We ran r2SCAN on Al1 C1 Ta1 Ti1 (#164) and found that its Fermi-level DOS projected onto Ti 3d orbitals (per eV per Ti atom) is 0.37, its Fermi-level DOS projected onto Ta 5d orbitals (per eV per Ta atom) is 0.44, its Fermi-level DOS projected onto Al 3p orbitals (per eV per Al atom) is 0.079 and its Fermi-level DOS projected onto C 2p orbitals (per eV per C atom) is 0.036.

We ran HSE06 on Ir1 Sc1 Zn4 (#216) and found that its calculated band gap Eg is 0.99 eV.

We ran r²SCAN+U+rVV10 shifted to the HSE06 gap on Br6 H1 W1 (#2) and found that its RI (long-wavelength limit) is 2.51, its ε∞ is 6.30, its real part of the complex refractive index at 589 nm is 2.53, its birefringence Δn at long wavelengths is 0.528, its Δn at 589 nm is 0.292 and its photon energy at which the direct absorption coefficient reaches 1 μm⁻¹ is 1.26 eV.

When La2 Pt4 Si3 Sn1 (#115) is calculated with r2SCAN, the optical absorption per unit volume of a small spherical particle in water between 400 and 700 nm is 22 μm²/μm³ and the optical absorption per unit volume of a small spherical particle in water between 700 and 1350 nm is 7.1 μm²/μm³.

We ran r2SCAN on Ag1 In5 Sr6 (#65) and found that its colour parameter L* is 81, its color coordinate a* is 0.00, its CIELAB b* is 1 and its chroma (C*ab) is 1.

When Ga8 La1 Ni4 (#139) is calculated with r2SCAN, the interband imaginary permittivity ε″ at 0.5 eV is 64, the interband imaginary permittivity ε″ at 0.75 eV is 45, the interband imaginary permittivity ε″ at 1 eV is 36, the interband imaginary permittivity ε″ at 1.25 eV is 27, the interband imaginary permittivity ε″ at 1.5 eV is 24 and the interband imaginary permittivity ε″ at 2 eV is 21.

We ran r2SCAN on Al5 Ba2 Mg12 (#166) and found that its average net Bader charge per Ba atom is 1.01 e, its average net Bader charge per Mg atom is 1.02 e and its average net Bader charge per Al atom is -2.86 e.

When Sn1 Te4 Y5 (#87) is calculated with r²SCAN+rVV10, the bulk modulus K is 65 GPa.